Simulation summary

Mg5Ag4Ge (P4/mmm) | DFT (r2SCAN) | E$_f$ -0.17 eV atom⁻¹
thallium indium protactinium telluride (Tl$_2$InPaTe$_4$) (P2/m) | r2SCAN+rVV10 | E$_f$ -0.61 eV atom⁻¹